DFT results

[PBE] Mn1 Ti1 Zr1 (space group Imma, No. 74): density = 6.524 g cm⁻³, average nearest-neighbor distance = 2.659 Å, lattice constant a = 5.022 Å, unit-cell edge length b = 5.552 Å, cell parameter along the c axis = 7.084 Å, mean Ti-site bond distance (CN = 12) = 2.825 Å